Relaxed structures from a DFT study of N on Si's site at the C core of the basal 90° Shockley partial in SiC (P63mc)

They can include metastable forms and reference structures, such as a clean host or a free molecule. Learned potentials proposed many of the starting structures, and made any amorphous part.

The defect in the dipole's cell (C448NSi447, charge +1), relaxed in r2SCAN:
896
Lattice="19.5304 -20.1947 -1.4829 17.7455 20.1947 1.5496 0 0 12.3107" pbc="T T T"
C 7.086 -2.972 -0.121
Si 5.372 -2.257 -0.121
C 19.106 -17.971 -0.037
Si 20.902 -17.345 -0.037
C 20.984 -15.452 -0.012
C 15.689 -15.425 -0.016
Si 17.462 -14.802 -0.01
Si 22.775 -14.826 -0.005
C 17.498 -12.908 0.012
C 22.814 -12.921 0.022
Si 15.735 -12.277 0.013
Si 21.04 -12.286 0.02
Si 26.388 -12.313 0.046
C 10.427 -10.417 0.024
C 15.734 -10.396 0.032
C 21.05 -10.39 0.04
Si 13.962 -9.781 0.032
Si 19.27 -9.76 0.041
Si 24.618 -9.747 0.049
C 8.648 -7.949 0.003
C 13.937 -7.899 0.05
Si 10.416 -7.353 0.03
C 10.404 -5.488 0.044
C 31.816 -5.316 0.026
Si 6.953 -4.853 -0.04
Si 28.179 -4.575 0.036
C 33.742 -2.811 -0.009
C 28.168 -2.601 0.001
Si 31.971 -2.15 -0.024
C 26.399 -10.396 0.052
C 19.246 -7.863 0.061
C 24.614 -7.83 0.065
C 29.974 -7.824 0.052
Si 15.693 -7.259 0.059
Si 21.019 -7.23 0.067
Si 26.398 -7.176 0.067
C 15.633 -5.372 0.082
C 20.962 -5.338 0.089
C 26.382 -5.255 0.081
Si 12.138 -4.82 0.084
Si 17.383 -4.728 0.089
Si 22.733 -4.692 0.096
C 12.085 -2.935 0.138
C 17.251 -2.835 0.108
C 22.613 -2.799 0.126
Si 10.342 -2.392 0.107
Si 15.452 -2.221 0.115
Si 20.785 -2.187 0.12
Si 26.222 -2.075 0.133
C 20.57 -0.304 0.14
Si 18.765 0.323 0.131
C 15.243 -0.336 0.151
Si 13.426 0.277 0.205
Si 24.044 0.369 0.197
C 25.838 -0.22 0.302
C 9.897 -0.573 0.456
C 8.318 -0.556 1.107
C 29.622 -0.195 1.302
C 4.473 -2.875 1.436
Si 7.91 -2.388 1.44
Si 2.736 -2.215 1.443
C 2.945 -0.319 1.407
Si 4.767 0.292 1.363
Si 31.413 0.385 1.423
C 4.942 2.181 1.426
Si 6.777 2.766 1.438
Si 18.246 -17.333 1.504
C 23.658 -15.473 1.529
C 18.329 -15.442 1.525
Si 14.832 -14.778 1.526
Si 20.11 -14.812 1.53
C 14.855 -12.893 1.549
Si 13.09 -12.272 1.55
Si 7.767 -7.352 1.537
C 7.784 -5.492 1.518
C 31.001 -2.759 1.528
Si 34.676 -2.186 1.523
Si 29.209 -2.051 1.499
C 34.886 -0.292 1.486
Si 36.689 0.333 1.498
C 31.587 2.274 1.496
Si 33.361 2.881 1.51
Si 28.165 3.019 1.525
C 6.822 4.673 1.492
C 28.178 4.868 1.54
Si 29.948 5.449 1.538
Si 10.43 10.44 1.544
C 15.803 12.31 1.529
C 21.106 12.287 1.532
Si 17.588 12.932 1.526
Si 22.877 12.889 1.533
Si 12.244 12.976 1.528
C 17.652 14.825 1.504
C 22.924 14.771 1.506
Si 14.103 15.486 1.502
Si 19.442 15.452 1.499
C 19.568 17.35 1.468
Si 17.82 17.996 1.469
C 20.15 -12.913 1.554
C 25.488 -12.946 1.576
Si 18.382 -12.283 1.555
Si 23.711 -12.294 1.567
C 13.085 -10.403 1.567
C 18.386 -10.393 1.575
C 23.724 -10.389 1.583
Si 11.31 -9.805 1.564
Si 16.611 -9.765 1.575
Si 21.941 -9.754 1.583
Si 27.291 -9.746 1.594
C 11.296 -7.936 1.572
C 16.583 -7.873 1.595
C 21.925 -7.85 1.602
C 27.296 -7.818 1.602
Si 13.051 -7.299 1.591
Si 18.348 -7.242 1.602
Si 23.704 -7.209 1.608
Si 29.08 -7.169 1.589
C 13.013 -5.424 1.618
C 18.286 -5.353 1.624
C 23.661 -5.309 1.628
C 29.093 -5.235 1.577
Si 9.543 -4.917 1.594
Si 14.748 -4.753 1.629
Si 20.047 -4.713 1.631
Si 30.926 -4.659 1.562
Si 25.442 -4.645 1.631
C 9.573 -3.085 1.629
C 10.508 2.081 1.649
C 21.246 2.229 1.648
C 26.429 2.389 1.639
Si 12.303 2.77 1.649
Si 17.699 2.837 1.642
Si 22.985 2.876 1.646
C 12.236 4.67 1.605
C 17.612 4.725 1.613
C 22.919 4.761 1.611
Si 8.627 5.288 1.562
Si 14.021 5.332 1.605
Si 19.378 5.365 1.608
Si 24.662 5.43 1.596
C 8.636 7.218 1.555
C 13.991 7.239 1.58
C 19.339 7.258 1.584
C 24.642 7.301 1.578
C 29.953 7.319 1.558
Si 12.204 7.865 1.57
Si 17.558 7.88 1.579
Si 22.868 7.894 1.579
Si 28.179 7.918 1.563
C 12.207 9.778 1.551
C 17.552 9.771 1.557
C 22.858 9.768 1.562
Si 15.777 10.408 1.551
Si 21.09 10.398 1.555
Si 26.397 10.379 1.565
C 14.642 -2.86 1.662
C 19.92 -2.821 1.654
C 25.346 -2.745 1.669
Si 12.866 -2.259 1.688
Si 18.11 -2.202 1.653
Si 23.48 -2.157 1.67
C 17.911 -0.317 1.67
C 23.213 -0.279 1.722
Si 16.101 0.307 1.684
Si 21.414 0.338 1.684
C 15.933 2.199 1.651
C 12.573 -0.379 1.769
Si 10.708 0.185 1.902
Si 26.622 0.543 1.883
Si 7.495 0.211 2.756
Si 28.833 0.547 2.805
C 5.631 -0.36 2.874
C 19.106 -17.971 3.04
Si 20.902 -17.345 3.04
Si 6.941 -4.854 3.046
C 7.034 -2.978 2.996
Si 5.352 -2.253 2.974
C 32.241 -0.263 2.976
Si 2.081 0.32 2.956
Si 34.039 0.348 3.02
C 7.687 2.104 2.968
C 2.245 2.211 2.979
C 34.207 2.239 3.046
C 29.008 2.394 3.041
Si 4.056 2.826 2.975
Si 30.767 2.942 3.043
Si 5.93 5.332 3.033
C 14.981 14.842 3.044
C 20.301 14.81 3.042
Si 22.083 15.422 3.038
Si 16.785 15.466 3.039
C 16.906 17.363 3.013
C 20.984 -15.452 3.065
C 15.689 -15.425 3.061
Si 17.462 -14.802 3.067
Si 22.775 -14.826 3.072
C 17.498 -12.908 3.09
C 22.814 -12.921 3.099
Si 15.735 -12.277 3.091
Si 21.04 -12.286 3.097
Si 26.388 -12.313 3.123
C 10.428 -10.412 3.1
C 15.734 -10.396 3.11
C 21.05 -10.39 3.117
C 26.398 -10.396 3.129
Si 13.961 -9.78 3.11
Si 19.27 -9.759 3.118
Si 24.618 -9.746 3.127
C 8.647 -7.949 3.082
C 13.936 -7.899 3.128
C 19.245 -7.862 3.138
C 24.614 -7.83 3.143
C 29.974 -7.824 3.129
Si 10.417 -7.354 3.114
Si 15.693 -7.26 3.138
Si 21.019 -7.23 3.144
Si 26.398 -7.176 3.144
C 10.409 -5.501 3.138
C 31.816 -5.316 3.104
Si 28.179 -4.575 3.114
C 33.742 -2.811 3.068
C 28.168 -2.601 3.079
Si 31.971 -2.15 3.053
Si 9.543 2.694 3.141
C 9.528 4.624 3.119
C 25.544 4.831 3.136
C 30.812 4.816 3.071
Si 11.32 5.297 3.135
Si 16.709 5.354 3.146
Si 22.029 5.381 3.146
Si 27.299 5.465 3.09
C 11.31 7.219 3.111
C 16.671 7.252 3.121
C 21.995 7.268 3.122
C 27.294 7.327 3.1
Si 9.531 7.866 3.095
Si 14.885 7.873 3.115
Si 20.219 7.883 3.119
Si 25.519 7.911 3.112
C 9.537 9.788 3.083
C 14.883 9.772 3.093
C 20.209 9.769 3.098
C 25.511 9.775 3.105
Si 13.106 10.417 3.087
Si 18.44 10.404 3.092
Si 23.738 10.385 3.098
C 13.129 12.329 3.069
C 18.463 12.301 3.069
C 23.742 12.261 3.078
Si 14.923 12.945 3.065
Si 20.239 12.919 3.067
C 15.637 -5.375 3.164
C 20.96 -5.338 3.167
C 26.382 -5.255 3.159
Si 12.138 -4.821 3.163
Si 17.386 -4.728 3.169
Si 22.732 -4.692 3.174
C 12.084 -2.936 3.213
C 17.267 -2.835 3.195
C 22.61 -2.799 3.204
Si 10.328 -2.41 3.239
Si 15.476 -2.219 3.205
Si 20.781 -2.187 3.199
Si 26.222 -2.075 3.211
C 15.248 -0.335 3.234
C 20.568 -0.304 3.218
Si 18.763 0.321 3.209
C 13.242 2.169 3.202
C 18.6 2.213 3.185
C 23.864 2.26 3.192
Si 15.018 2.818 3.186
Si 20.354 2.85 3.181
Si 25.568 2.969 3.176
C 14.934 4.709 3.15
C 20.273 4.737 3.152
Si 13.427 0.28 3.281
Si 24.044 0.369 3.274
C 25.838 -0.22 3.379
C 9.899 -0.579 3.533
C 8.317 -0.558 4.184
C 29.623 -0.195 4.379
Si 4.765 0.293 4.442
C 4.466 -2.875 4.531
Si 7.904 -2.388 4.532
Si 2.732 -2.214 4.53
C 2.942 -0.319 4.487
Si 31.413 0.385 4.501
C 4.941 2.182 4.506
Si 6.777 2.77 4.516
C 19.578 17.35 4.544
Si 17.825 17.995 4.545
C 18.017 19.891 4.518
Si 18.246 -17.333 4.581
C 23.657 -15.471 4.607
C 18.329 -15.442 4.603
Si 14.832 -14.778 4.604
Si 20.11 -14.812 4.608
C 14.856 -12.894 4.626
C 20.15 -12.913 4.632
Si 13.09 -12.273 4.628
Si 18.382 -12.283 4.632
Si 23.711 -12.293 4.644
C 13.085 -10.404 4.645
Si 11.311 -9.806 4.643
Si 7.767 -7.352 4.615
C 7.784 -5.493 4.601
Si 30.926 -4.659 4.64
C 31.001 -2.759 4.606
Si 34.676 -2.186 4.599
Si 29.209 -2.051 4.577
C 34.886 -0.292 4.563
Si 36.689 0.333 4.575
C 31.587 2.274 4.574
Si 33.361 2.881 4.587
Si 28.166 3.019 4.602
C 6.821 4.675 4.571
C 28.178 4.868 4.618
Si 8.626 5.288 4.639
Si 29.948 5.45 4.615
C 8.636 7.218 4.633
C 29.953 7.321 4.636
Si 12.204 7.865 4.648
Si 28.179 7.921 4.639
C 12.207 9.778 4.628
C 17.552 9.771 4.635
C 22.857 9.767 4.64
Si 10.43 10.44 4.621
Si 15.778 10.408 4.628
Si 21.09 10.397 4.633
Si 26.396 10.38 4.643
C 15.804 12.31 4.607
C 21.104 12.285 4.611
Si 17.589 12.932 4.604
Si 22.874 12.886 4.612
Si 12.244 12.976 4.605
C 17.654 14.826 4.581
C 22.917 14.765 4.588
Si 14.103 15.486 4.579
Si 19.445 15.452 4.576
C 25.488 -12.944 4.654
C 18.386 -10.393 4.652
C 23.724 -10.388 4.661
Si 16.611 -9.765 4.654
Si 21.94 -9.754 4.661
Si 27.291 -9.746 4.672
C 11.297 -7.939 4.655
C 16.583 -7.874 4.674
C 21.925 -7.85 4.68
C 27.296 -7.818 4.679
Si 13.051 -7.3 4.67
Si 18.348 -7.242 4.681
Si 23.704 -7.208 4.685
Si 29.08 -7.169 4.667
C 13.014 -5.425 4.698
C 18.286 -5.354 4.706
C 23.661 -5.309 4.706
C 29.093 -5.235 4.654
Si 9.543 -4.918 4.685
Si 14.748 -4.753 4.708
Si 20.047 -4.713 4.711
Si 25.442 -4.645 4.709
C 14.643 -2.86 4.743
C 19.92 -2.821 4.738
C 25.346 -2.745 4.747
Si 18.11 -2.202 4.74
Si 23.48 -2.157 4.747
C 10.508 2.079 4.73
C 15.933 2.199 4.731
C 21.246 2.229 4.725
C 26.429 2.389 4.716
Si 12.302 2.769 4.729
Si 17.698 2.836 4.72
Si 22.985 2.876 4.724
C 12.235 4.67 4.684
C 17.612 4.725 4.69
C 22.919 4.761 4.689
Si 14.02 5.332 4.683
Si 19.378 5.365 4.686
Si 24.662 5.43 4.674
C 13.991 7.239 4.657
C 19.339 7.258 4.661
C 24.642 7.302 4.655
Si 17.558 7.88 4.657
Si 22.868 7.894 4.657
C 9.568 -3.086 4.778
Si 12.867 -2.259 4.759
C 12.574 -0.38 4.847
C 17.91 -0.318 4.752
C 23.213 -0.279 4.799
Si 16.1 0.307 4.766
Si 21.414 0.338 4.761
Si 10.709 0.183 4.972
Si 26.622 0.543 4.961
Si 7.493 0.208 5.824
Si 28.833 0.547 5.883
C 5.631 -0.361 5.953
Si 2.077 0.322 6.034
C 7.685 2.103 6.047
C 19.106 -17.97 6.118
Si 20.901 -17.345 6.118
C 20.984 -15.451 6.143
C 15.689 -15.425 6.139
Si 17.462 -14.802 6.145
Si 22.775 -14.825 6.15
Si 6.946 -4.853 6.128
C 7.061 -2.978 6.106
C 33.742 -2.811 6.145
Si 5.36 -2.254 6.065
Si 31.971 -2.15 6.13
C 32.241 -0.263 6.053
Si 34.039 0.348 6.097
C 2.243 2.213 6.057
C 34.207 2.239 6.123
C 29.008 2.394 6.119
Si 4.054 2.829 6.051
Si 30.767 2.942 6.121
C 30.812 4.816 6.148
Si 5.928 5.336 6.11
C 13.129 12.329 6.147
C 18.462 12.3 6.147
Si 14.923 12.945 6.142
Si 20.238 12.919 6.145
C 14.981 14.842 6.121
C 20.299 14.809 6.122
Si 22.08 15.422 6.119
Si 16.784 15.466 6.116
C 16.906 17.363 6.088
C 17.499 -12.908 6.167
C 22.814 -12.921 6.177
Si 15.736 -12.278 6.168
Si 21.04 -12.286 6.175
Si 26.388 -12.312 6.201
C 10.427 -10.417 6.177
C 15.734 -10.397 6.188
C 21.05 -10.39 6.195
C 26.398 -10.396 6.207
Si 13.962 -9.782 6.188
Si 19.27 -9.76 6.196
Si 24.618 -9.746 6.205
C 8.648 -7.949 6.161
C 13.937 -7.9 6.207
C 19.246 -7.863 6.216
C 24.614 -7.83 6.22
C 29.974 -7.824 6.207
Si 10.418 -7.357 6.196
Si 15.693 -7.26 6.217
Si 21.019 -7.23 6.222
Si 26.398 -7.176 6.222
C 10.41 -5.497 6.227
C 15.634 -5.373 6.246
C 20.962 -5.338 6.245
C 26.382 -5.255 6.236
C 31.816 -5.316 6.181
Si 12.14 -4.822 6.239
Si 28.179 -4.574 6.191
C 28.169 -2.601 6.156
Si 9.542 2.69 6.219
C 9.528 4.623 6.198
C 14.933 4.708 6.228
C 20.274 4.737 6.23
C 25.544 4.831 6.213
Si 11.319 5.297 6.212
Si 16.709 5.353 6.224
Si 22.029 5.381 6.224
Si 27.299 5.465 6.167
C 11.31 7.219 6.189
C 16.67 7.251 6.199
C 21.995 7.268 6.2
C 27.294 7.327 6.176
Si 9.53 7.867 6.173
Si 14.884 7.873 6.193
Si 20.219 7.883 6.197
Si 25.519 7.911 6.19
C 9.537 9.789 6.161
C 14.883 9.772 6.171
C 20.209 9.768 6.176
C 25.511 9.775 6.183
Si 13.106 10.418 6.164
Si 18.439 10.404 6.17
Si 23.738 10.385 6.176
C 23.741 12.26 6.156
Si 17.383 -4.728 6.251
Si 22.733 -4.692 6.252
C 12.087 -2.936 6.288
C 17.252 -2.835 6.282
C 22.612 -2.799 6.282
Si 15.452 -2.221 6.295
Si 20.785 -2.187 6.277
Si 26.222 -2.075 6.288
C 15.241 -0.337 6.318
C 20.569 -0.304 6.296
Si 18.765 0.323 6.288
C 13.24 2.166 6.283
C 18.602 2.214 6.263
C 23.864 2.26 6.269
Si 15.017 2.818 6.265
Si 20.355 2.851 6.259
Si 25.568 2.969 6.253
Si 10.344 -2.403 6.364
Si 13.419 0.277 6.361
Si 24.044 0.369 6.352
C 25.838 -0.22 6.457
C 9.899 -0.583 6.619
C 8.322 -0.555 7.255
C 29.623 -0.195 7.457
Si 4.76 0.297 7.516
C 4.446 -2.874 7.602
Si 2.719 -2.213 7.603
C 2.938 -0.318 7.564
C 34.885 -0.292 7.641
Si 31.413 0.385 7.578
C 4.938 2.185 7.582
Si 6.772 2.775 7.59
C 6.819 4.678 7.648
C 19.566 17.35 7.621
Si 17.818 17.996 7.622
C 18.014 19.891 7.596
Si 18.246 -17.333 7.659
C 23.657 -15.471 7.685
C 18.329 -15.442 7.68
Si 14.833 -14.779 7.682
Si 20.11 -14.812 7.686
C 14.857 -12.896 7.704
C 20.151 -12.913 7.709
C 25.488 -12.945 7.732
Si 13.092 -12.276 7.705
Si 18.382 -12.284 7.71
Si 23.711 -12.293 7.722
C 13.088 -10.409 7.722
C 18.387 -10.394 7.73
C 23.724 -10.389 7.739
Si 11.313 -9.816 7.718
Si 16.612 -9.767 7.731
Si 21.941 -9.754 7.739
Si 27.291 -9.745 7.75
C 11.302 -7.954 7.728
Si 7.771 -7.35 7.695
Si 13.051 -7.306 7.748
Si 29.08 -7.169 7.745
C 7.793 -5.481 7.682
C 29.093 -5.235 7.732
Si 30.926 -4.659 7.717
C 31.002 -2.759 7.683
Si 7.932 -2.379 7.651
Si 34.675 -2.185 7.678
Si 29.209 -2.051 7.654
Si 36.688 0.333 7.653
C 31.587 2.274 7.651
Si 33.361 2.881 7.664
Si 28.165 3.019 7.68
C 28.178 4.868 7.695
Si 8.625 5.29 7.715
Si 29.948 5.449 7.693
C 8.636 7.219 7.71
C 13.991 7.238 7.735
C 19.339 7.258 7.739
C 24.642 7.301 7.732
C 29.953 7.319 7.713
Si 12.204 7.866 7.725
Si 17.558 7.88 7.734
Si 22.869 7.894 7.735
Si 28.179 7.918 7.716
C 12.207 9.778 7.706
C 17.552 9.771 7.712
C 22.858 9.768 7.718
Si 10.43 10.44 7.699
Si 15.777 10.408 7.706
Si 21.09 10.397 7.711
Si 26.397 10.378 7.721
C 15.803 12.31 7.685
C 21.104 12.285 7.689
Si 17.587 12.932 7.682
Si 22.875 12.888 7.69
Si 12.244 12.976 7.683
C 17.651 14.825 7.659
C 22.92 14.767 7.668
Si 14.103 15.486 7.657
Si 19.441 15.452 7.654
C 16.584 -7.876 7.752
C 21.925 -7.85 7.758
C 27.296 -7.818 7.757
Si 18.349 -7.243 7.759
Si 23.705 -7.209 7.763
C 13.009 -5.425 7.779
C 18.287 -5.355 7.783
C 23.661 -5.31 7.784
Si 9.56 -4.925 7.785
Si 14.741 -4.757 7.791
Si 20.048 -4.714 7.788
Si 25.443 -4.645 7.787
C 14.595 -2.863 7.845
C 19.922 -2.82 7.813
C 25.347 -2.745 7.824
Si 18.114 -2.201 7.815
Si 23.481 -2.157 7.825
C 17.912 -0.316 7.829
Si 16.102 0.31 7.842
Si 21.415 0.338 7.839
C 10.504 2.071 7.812
C 15.935 2.201 7.808
C 21.246 2.229 7.803
C 26.429 2.389 7.794
Si 12.3 2.767 7.806
Si 17.7 2.838 7.797
Si 22.985 2.876 7.802
C 12.234 4.668 7.761
C 17.613 4.726 7.768
C 22.919 4.761 7.766
Si 14.019 5.331 7.76
Si 19.378 5.365 7.764
Si 24.662 5.43 7.751
Si 12.804 -2.257 7.852
C 12.556 -0.382 7.936
C 23.214 -0.279 7.877
C 9.657 -3.061 8.008
Si 26.622 0.543 8.038
Si 10.698 0.164 8.059
Si 7.481 0.221 8.874
C 5.626 -0.357 9.028
Si 28.833 0.547 8.96
C 7.008 -2.97 9.15
Si 5.33 -2.248 9.126
C 32.241 -0.263 9.131
Si 2.077 0.322 9.112
C 7.677 2.108 9.121
C 2.243 2.213 9.135
Si 4.053 2.829 9.13
C 19.106 -17.97 9.196
Si 20.901 -17.345 9.196
C 20.984 -15.451 9.221
C 15.689 -15.426 9.217
Si 17.462 -14.803 9.223
Si 22.775 -14.826 9.228
C 17.499 -12.909 9.245
Si 15.736 -12.278 9.246
C 8.646 -7.959 9.237
Si 6.933 -4.851 9.2
C 33.741 -2.811 9.224
C 28.169 -2.601 9.234
Si 31.971 -2.15 9.208
Si 34.039 0.348 9.175
C 34.207 2.239 9.201
C 29.008 2.394 9.197
Si 30.767 2.942 9.198
C 30.812 4.816 9.226
Si 5.928 5.335 9.189
Si 27.299 5.464 9.245
C 9.537 9.789 9.239
C 14.883 9.772 9.249
Si 13.106 10.417 9.242
Si 18.439 10.404 9.247
C 13.129 12.329 9.225
C 18.461 12.3 9.225
C 23.745 12.264 9.234
Si 14.922 12.945 9.22
Si 20.237 12.918 9.223
C 14.98 14.841 9.199
C 20.296 14.809 9.199
Si 22.074 15.423 9.195
Si 16.783 15.466 9.194
C 16.904 17.364 9.167
C 22.814 -12.921 9.255
Si 21.04 -12.286 9.253
Si 26.388 -12.312 9.279
C 10.428 -10.418 9.256
C 15.735 -10.398 9.266
C 21.05 -10.391 9.273
C 26.398 -10.396 9.285
Si 13.962 -9.784 9.265
Si 19.271 -9.76 9.274
Si 24.618 -9.746 9.282
C 13.938 -7.903 9.284
C 19.247 -7.863 9.294
C 24.614 -7.83 9.298
C 29.974 -7.824 9.285
Si 10.42 -7.391 9.268
Si 15.694 -7.263 9.293
Si 21.02 -7.23 9.3
Si 26.398 -7.176 9.3
C 10.416 -5.551 9.29
C 15.636 -5.377 9.319
C 20.962 -5.338 9.322
C 26.382 -5.255 9.314
C 31.815 -5.316 9.259
Si 12.112 -4.846 9.316
Si 17.385 -4.728 9.325
Si 22.733 -4.692 9.329
Si 28.179 -4.575 9.269
C 18.602 2.215 9.34
C 23.865 2.26 9.347
Si 9.537 2.699 9.29
Si 15.02 2.82 9.341
Si 20.356 2.852 9.337
Si 25.569 2.969 9.331
C 9.526 4.626 9.274
C 14.933 4.709 9.306
C 20.274 4.738 9.307
C 25.544 4.831 9.291
Si 11.319 5.298 9.289
Si 16.709 5.354 9.301
Si 22.03 5.382 9.301
C 11.31 7.219 9.266
C 16.67 7.252 9.277
C 21.995 7.268 9.277
C 27.294 7.326 9.254
Si 9.53 7.867 9.25
Si 14.884 7.873 9.27
Si 20.219 7.884 9.274
Si 25.519 7.909 9.267
C 20.209 9.768 9.253
C 25.511 9.772 9.26
Si 23.739 10.386 9.253
C 11.858 -2.927 9.367
C 17.257 -2.835 9.35
C 22.613 -2.799 9.36
N 10.361 -2.579 9.369
Si 15.462 -2.216 9.36
Si 20.785 -2.187 9.354
Si 26.222 -2.075 9.366
C 15.244 -0.332 9.39
C 20.57 -0.303 9.374
Si 13.423 0.281 9.435
Si 18.766 0.324 9.365
Si 24.044 0.369 9.43
C 13.244 2.168 9.357
C 25.839 -0.22 9.535
C 9.824 -0.467 9.738
C 8.384 -0.548 10.263
C 29.622 -0.195 10.535
Si 7.946 -2.392 10.614
C 2.941 -0.318 10.642
Si 4.762 0.297 10.596
Si 18.246 -17.333 10.738
C 7.795 -5.484 10.745
C 9.67 -3.042 10.652
C 4.452 -2.874 10.679
Si 2.723 -2.213 10.684
Si 29.209 -2.051 10.732
C 34.885 -0.292 10.719
Si 36.688 0.333 10.731
Si 31.413 0.385 10.656
C 4.938 2.184 10.661
C 31.587 2.274 10.729
Si 6.772 2.771 10.668
Si 33.361 2.88 10.743
C 6.82 4.675 10.727
C 17.65 14.825 10.737
C 22.914 14.766 10.742
Si 14.103 15.486 10.735
Si 19.44 15.453 10.732
C 19.566 17.35 10.701
Si 17.818 17.996 10.701
C 18.014 19.891 10.674
C 23.657 -15.472 10.763
C 18.329 -15.442 10.758
Si 14.833 -14.779 10.76
Si 20.11 -14.812 10.764
C 14.856 -12.895 10.782
C 20.151 -12.913 10.787
C 25.488 -12.946 10.81
Si 13.091 -12.276 10.783
Si 18.382 -12.284 10.788
Si 23.711 -12.294 10.8
C 13.087 -10.408 10.8
C 18.387 -10.394 10.808
C 23.724 -10.389 10.816
Si 11.313 -9.815 10.8
Si 16.612 -9.767 10.809
Si 21.941 -9.754 10.816
Si 27.291 -9.746 10.827
C 11.301 -7.952 10.811
C 16.584 -7.876 10.829
C 21.925 -7.85 10.835
C 27.296 -7.818 10.835
Si 7.772 -7.352 10.768
Si 13.051 -7.305 10.823
Si 18.349 -7.243 10.836
Si 23.705 -7.209 10.841
Si 29.08 -7.169 10.823
C 13.008 -5.423 10.848
C 29.093 -5.235 10.81
Si 9.559 -4.923 10.791
Si 30.926 -4.659 10.795
C 31.002 -2.759 10.761
Si 34.675 -2.185 10.756
Si 28.165 3.019 10.758
C 12.235 4.671 10.838
C 17.613 4.726 10.846
C 22.919 4.761 10.844
C 28.178 4.868 10.773
Si 8.625 5.289 10.794
Si 14.021 5.333 10.838
Si 19.379 5.365 10.841
Si 24.662 5.43 10.829
Si 29.948 5.448 10.771
C 8.636 7.219 10.788
C 13.991 7.239 10.813
C 19.339 7.258 10.817
C 24.642 7.301 10.81
C 29.953 7.318 10.791
Si 12.204 7.866 10.803
Si 17.558 7.88 10.812
Si 22.869 7.894 10.812
Si 28.179 7.917 10.795
C 12.207 9.778 10.784
C 17.552 9.771 10.79
C 22.858 9.769 10.795
Si 10.43 10.44 10.777
Si 15.777 10.408 10.784
Si 21.09 10.397 10.789
Si 26.395 10.372 10.798
C 15.803 12.31 10.762
C 21.104 12.285 10.766
Si 17.587 12.932 10.759
Si 22.874 12.887 10.767
Si 12.243 12.976 10.761
C 18.287 -5.355 10.858
C 23.661 -5.31 10.861
Si 14.74 -4.756 10.856
Si 20.048 -4.714 10.865
Si 25.443 -4.645 10.864
C 14.594 -2.862 10.87
C 19.922 -2.82 10.889
C 25.347 -2.745 10.902
Si 12.802 -2.259 10.905
Si 18.114 -2.201 10.888
Si 23.481 -2.157 10.903
C 17.912 -0.316 10.904
Si 16.103 0.311 10.917
Si 21.415 0.338 10.917
C 10.508 2.084 10.877
C 15.935 2.202 10.885
C 21.246 2.229 10.881
C 26.429 2.389 10.872
Si 12.309 2.773 10.879
Si 17.7 2.838 10.875
Si 22.985 2.876 10.879
C 12.56 -0.381 11
C 23.214 -0.279 10.955
Si 26.622 0.543 11.116
Si 10.729 0.199 11.176
Si 7.493 0.202 11.994
Si 28.833 0.547 12.038
C 5.637 -0.363 12.1
C 32.241 -0.263 12.209
Si 2.079 0.322 12.19
C 7.688 2.097 12.192
C 2.244 2.212 12.213
Si 4.054 2.828 12.208
C 16.904 17.364 12.246
Si 34.039 0.348 12.253
C 34.207 2.239 12.279
C 29.008 2.394 12.275
Si 30.767 2.942 12.276
C 30.812 4.816 12.304
Si 5.929 5.334 12.267
Si 27.299 5.464 12.323
C 11.31 7.219 12.344
C 27.294 7.326 12.332
Si 9.53 7.867 12.328
Si 14.885 7.874 12.348
Si 25.519 7.91 12.346
C 9.537 9.789 12.316
C 14.883 9.772 12.326
C 20.209 9.769 12.331
C 25.511 9.772 12.339
Si 13.106 10.418 12.32
Si 18.439 10.404 12.325
Si 23.739 10.386 12.331
C 13.129 12.329 12.302
C 18.462 12.3 12.302
C 23.745 12.264 12.31
Si 14.922 12.945 12.298
Si 20.237 12.919 12.3
C 14.981 14.841 12.277
C 20.297 14.809 12.276
Si 22.075 15.423 12.272
Si 16.783 15.466 12.272
C 13.241 2.166 12.432
C 18.602 2.215 12.418
C 23.864 2.26 12.425
Si 9.542 2.695 12.374
Si 15.019 2.819 12.418
Si 20.355 2.851 12.414
Si 25.568 2.969 12.409
C 9.528 4.623 12.351
C 14.933 4.709 12.383
C 20.274 4.737 12.385
C 25.544 4.831 12.369
Si 11.32 5.298 12.368
Si 16.709 5.354 12.379
Si 22.029 5.381 12.379
C 16.67 7.252 12.354
C 21.995 7.268 12.355
Si 20.219 7.884 12.352
C 18.015 19.891 13.752
